According to HISS + transition-state theory with a kT/h prefactor, the oxygen vacancy near the interface between a HfO2/SiO2 stack and Si0.75Ge0.25(001) strained to the silicon lattice (0.7 Å into the amorphous SiO2 from interface 1, the upper (001) face of Si0.75Ge0.25 against SiO2, total charge 0, reaction: Si-Si + H2 → Si-H + H-Si) (remark: one path at one site in one model; not checked against measurements) has a log10 of the zero-point-corrected reverse rate per second (at 125 °C) of -19.2 and a log10 of the zero-point-corrected reverse rate per second (at 400 °C) of -5.8.

At the r2SCAN + transition-state theory with a kT/h prefactor level, ordinary oxygen site in the vicinity of the interface of amorphous HfO2 on amorphous InGaZn4O7 (1.0 Å into the amorphous HfO2 from interface 1, total charge +1, reaction: O-H → H on another O, sought towards the channel's middle) (remark: one path at one site in one model; not checked against measurements) shows a log10 of the zero-point-corrected reverse rate per second (at 125 °C) of 10.0 and a log10 of the zero-point-corrected reverse rate per second (at 400 °C) of 11.4.

At the HSE06 + transition-state theory with a kT/h prefactor level, a Si₂O≡Si• defect at the SiO2/Si0.75Ge0.25(001) interface, Si0.75Ge0.25 pseudomorphic to Si (0.7 Å into the Si0.75Ge0.25 from interface 2, total charge 0, reaction: Si-H + HF → Si-F + H2) (remark: one path at one site in one model; an end point may not be fully relaxed; the products have a lower arrangement; not checked against measurements) shows a log10 of the zero-point-corrected reverse rate per second (at 125 °C) of -5.6 and a log10 of the zero-point-corrected reverse rate per second (at 400 °C) of 2.2.

At the RPBE + transition-state theory with a kT/h prefactor level, an N dangling bond (backed by two Si and one Ga) near the interface of Si3N4 on the polar faces of Al0.25Ga0.75N (1.1 Å into the amorphous Si3N4 from interface 1, the metal face, (0001), of Al0.25Ga0.75N against Si3N4, total charge 0, reaction: N-H + H′2 → N-H′ + HH′) (remark: one path at one site in one model; an end point may not be fully relaxed; more than one step, with one saddle converged; not checked against measurements) shows a log10 of the zero-point-corrected reverse rate per second (at 125 °C) of -7.8 and a log10 of the zero-point-corrected reverse rate per second (at 400 °C) of 0.9.

According to HISS + transition-state theory with a kT/h prefactor, a regular near-interface C-C bond in SiO2/polar-face 4H-SiC (model 4) (1.1 Å into the 4H-SiC from interface 1, the Si face, (0001), of 4H-SiC against SiO2, total charge +1, reaction: among the atoms of C-H-C, a step that breaks C-H and forms C-C and O-H) (remark: one path at one site in one model; a more direct path may be much lower; the products have a lower arrangement; not checked against measurements) has a log10 of the zero-point-corrected reverse rate per second (at 125 °C) of -4.7 and a log10 of the zero-point-corrected reverse rate per second (at 400 °C) of 2.7.

At the r2SCAN+rVV10 + transition-state theory with a kT/h prefactor level, the •Si≡Si3 defect near the Al2O3/Si(001) interface (0.9 Å into the Si from interface 1, the upper (001) face of Si against Al2O3, total charge 0, reaction: Si• + HF → Si-F + H) (remark: one path at one site in one model; the released atom ends up bonded, not free; more than one step, with one saddle converged; not checked against measurements) shows a log10 of the zero-point-corrected reverse rate per second (at 125 °C) of 8.8 and a log10 of the zero-point-corrected reverse rate per second (at 400 °C) of 10.7.

At the HISS + transition-state theory with a kT/h prefactor level, V_O near the a-SiO2/a-InGaZnO4 interface, model 2 (5.3 Å into the amorphous SiO2 from interface 2, total charge +1, reaction: among the atoms of Si-H-Si, a step that breaks O-Si and Si-H and forms Si-Si and O-H) (remark: one path at one site in one model; a more direct path may be much lower; an end point may not be fully relaxed; may include a change elsewhere in the stack; more than one step, with one saddle converged; the products have a lower arrangement; not checked against measurements) shows a log10 of the zero-point-corrected reverse rate per second (at 125 °C) of -6.9 and a log10 of the zero-point-corrected reverse rate per second (at 400 °C) of 1.4.

According to HISS + transition-state theory with a kT/h prefactor, ordinary oxygen site in the vicinity of the interface of amorphous HfO2 on amorphous In2O3 (6.5 Å into the amorphous In2O3 from interface 2, total charge +1, reaction: O-H → H on another O, sought towards the channel's middle) (remark: one path at one site in one model; may include a change elsewhere in the stack; not checked against measurements) has a log10 of the zero-point-corrected reverse rate per second (at 125 °C) of -3.0 and a log10 of the zero-point-corrected reverse rate per second (at 400 °C) of 3.7.